Simulation summary

| Crystal | Space group | System | Method | Remark | Result |
|---|---|---|---|---|---|
| V3Mo3Al2C4 | P3m1 | at the lattice parameters of Ta3Mo3Al2C4 | DFT (PBEsol) | - | mean nearest-neighbour distance 2.219 Å; V-site bond length averaged over the 3 nearest neighbours 2.024 Å |
| LiInO2 | P3m1 | at the lattice parameters of LiTlO2 | DFT (PBEsol) | - | mean nearest-neighbour distance 2.063 Å; In-site bond length averaged over the 6 nearest neighbours 2.246 Å |
| Ge6SSeTe4 | P3m1 | biaxially strained by -3% in the (0001) plane, cell otherwise fixed | r2SCAN+rVV10 | - | mean nearest-neighbour distance 2.698 Å; shortest center-to-vertex distance in the Te coordination polyhedron 2.753 Å; maximum first-shell bond length around tellurium 2.756 Å |
| YPd | Cmcm | at the lattice parameters of YNi | DFT (r2SCAN) | - | mean nearest-neighbour distance 2.771 Å; Pd-site bond length averaged over the 9 nearest neighbours 2.859 Å |
| Ga3PAsSb | C2221 | at the lattice parameters of Al3PAsSb | DFT (r2SCAN) | - | mean nearest-neighbour distance 2.446 Å; Ga-site bond length averaged over the 4 nearest neighbours 2.503 Å |
| MgAsSe2Br | C2/m | at the lattice parameters of MgSbSe2Br | DFT (r2SCAN) | - | mean nearest-neighbour distance 2.542 Å; As-site bond length averaged over the 5 nearest neighbours 2.767 Å |
| Mg2Ge2PBi3 | C2 | +4.5% shear, axes [001] and [010] | DFT (r2SCAN) | - | mean nearest-neighbour distance 2.548 Å; shortest center-to-vertex distance in the Ge coordination polyhedron 2.358 Å; maximum first-shell bond length around germanium 2.371 Å |
| Cs2CuCl | Cmcm | at the lattice parameters of Cs2AgCl | DFT (r2SCAN) | - | mean nearest-neighbour distance 3.207 Å; Cu-site bond length averaged over the 2 nearest neighbours 2.570 Å |
| Ga2S2Se | Cc | -3% biaxial strain in the (001) plane | hybrid DFT (HSE06) | doubtful: two programs disagree under PBEsol | mean nearest-neighbour distance 2.268 Å; shortest center-to-vertex distance in the Ga coordination polyhedron 2.199 Å |
| CsPbO6I | P312 | at the lattice parameters of CsGeO6I | hybrid DFT (HSE06) | - | mean nearest-neighbour distance 2.003 Å; Pb-site bond length averaged over the 6 nearest neighbours 2.093 Å |
| V2In | I4/mmm | at the lattice parameters of V2Al | DFT (r2SCAN) | - | mean nearest-neighbour distance 2.540 Å; In-site bond length averaged over the 14 nearest neighbours 2.842 Å |
| Ruddlesden-Popper Ba2SnO4 | I4/mmm | biaxially strained by +1.6% in the (001) plane, cell otherwise fixed | DFT (r2SCAN) | - | mean nearest-neighbour distance 2.248 Å; shortest center-to-vertex distance in the O coordination polyhedron 2.060 Å; maximum first-shell bond length around oxygen 2.113 Å |
| ScTlSnBr6 | P312 | +1.5% [1-100] uniaxial strain, lateral dimensions fixed | DFT (r2SCAN) | - | mean nearest-neighbour distance 2.777 Å; shortest center-to-vertex distance in the Sc coordination polyhedron 2.667 Å; maximum first-shell bond length around scandium 2.673 Å |
| TaSe2 | R-3m | biaxially strained by +3% in the (0001) plane, cell otherwise fixed | r2SCAN+D3(BJ) | - | mean nearest-neighbour distance 2.610 Å; shortest center-to-vertex distance in the Se coordination polyhedron 2.610 Å; maximum first-shell bond length around selenium 2.610 Å |
| Na2ZnSnCl6 | R3 | at the lattice parameters of Na2CdSnCl6 | DFT (r2SCAN) | - | mean nearest-neighbour distance 2.570 Å; Zn-site bond length averaged over the 6 nearest neighbours 2.564 Å |
| V2TiSiC4 | P3m1 | at the lattice parameters of Ta2TiSiC4 | DFT (r2SCAN) | - | mean nearest-neighbour distance 1.983 Å; V-site bond length averaged over the 4 nearest neighbours 2.016 Å |
| Cs2Li2SnO4 | C2/m | on the lattice of Rb2Li2SnO4 | DFT (r2SCAN) | - | mean nearest-neighbour distance 2.146 Å; Cs-site bond length averaged over the 18 nearest neighbours 3.191 Å |
| Cs3Ag2Br | P4/mmm | on the lattice of Cs3Ag2I | hybrid DFT (HSE06) | - | mean nearest-neighbour distance 3.951 Å; Br-site bond length averaged over the 8 nearest neighbours 3.901 Å |
| OsRuFe2P8 | C2/m | +2% [001] uniaxial strain, lateral dimensions fixed | hybrid DFT (HSE06) | - | mean nearest-neighbour distance 2.264 Å; shortest center-to-vertex distance in the Fe coordination polyhedron 2.266 Å; maximum first-shell bond length around iron 2.278 Å |
| In2GaAlP4 | Cm | biaxially strained by -3.6% in the (100) plane, cell otherwise fixed | DFT (r2SCAN) | - | mean nearest-neighbour distance 2.361 Å; shortest center-to-vertex distance in the In coordination polyhedron 2.453 Å; maximum first-shell bond length around indium 2.510 Å |
| gupeiite (Fe3Si) | - | -3.6% [110] uniaxial strain, lateral dimensions fixed | DFT (r2SCAN) | - | mean nearest-neighbour distance 2.375 Å; shortest center-to-vertex distance in the Fe coordination polyhedron 2.373 Å; maximum first-shell bond length around iron 2.441 Å |
| MoMn2Pt | P4/mmm | at the lattice parameters of CrMn2Pt | DFT (PBEsol) | - | mean nearest-neighbour distance 2.582 Å; Mo-site bond length averaged over the 12 nearest neighbours 2.592 Å |
| Pb3ZnSn2S6 | C2/m | at the lattice parameters of Pb3CdSn2S6 | DFT (PBEsol) | - | mean nearest-neighbour distance 2.660 Å; Zn-site bond length averaged over the 6 nearest neighbours 2.652 Å |
| Cd4Pt2InAl | P-6m2 | at the lattice parameters of Mg4Pt2InAl | DFT (r2SCAN) | - | mean nearest-neighbour distance 2.687 Å; Cd-site bond length averaged over the 11 nearest neighbours 2.945 Å |
| MnAlGe | Pnma | at the lattice parameters of MnAlSi | DFT (r2SCAN) | - | mean nearest-neighbour distance 2.459 Å; Ge-site bond length averaged over the 14 nearest neighbours 2.672 Å |
| MgCd5S6 | R3 | at the lattice parameters of MgCd5Se6 | DFT (r2SCAN) | - | mean nearest-neighbour distance 2.621 Å; S-site bond length averaged over the 4 nearest neighbours 2.643 Å |
| Mg2CuSn | F-43m | at the lattice parameters of Li2CuSn | DFT (PBEsol) | - | mean nearest-neighbour distance 2.691 Å; Mg-site bond length averaged over the 8 nearest neighbours 2.691 Å |
| CsI2 | C2/m | +2.25% shear, axes [010] and [100] | DFT (r2SCAN) | - | mean nearest-neighbour distance 3.345 Å; shortest center-to-vertex distance in the I coordination polyhedron 2.883 Å; maximum first-shell bond length around iodine 3.295 Å |
| CoAlGe | P4/nmm | biaxially strained by +2% in the (110) plane, cell otherwise fixed | DFT (r2SCAN) | - | mean nearest-neighbour distance 2.477 Å; shortest center-to-vertex distance in the Al coordination polyhedron 2.497 Å; maximum first-shell bond length around aluminum 2.989 Å |
| YTi2InC | P4/mmm | at the lattice parameters of ScTi2InC | DFT (r2SCAN) | - | mean nearest-neighbour distance 2.329 Å; Y-site bond length averaged over the 2 nearest neighbours 2.235 Å |
| NbAuAl2 | P4/mmm | at the lattice parameters of NbRhAl2 | DFT (r2SCAN) | - | mean nearest-neighbour distance 2.672 Å; Au-site bond length averaged over the 8 nearest neighbours 2.643 Å |
| Sc4AsSe3 | Cmmm | biaxially strained by +3% in the (001) plane, cell otherwise fixed | DFT (r2SCAN) | - | mean nearest-neighbour distance 2.736 Å; shortest center-to-vertex distance in the Se coordination polyhedron 2.779 Å; maximum first-shell bond length around selenium 2.945 Å |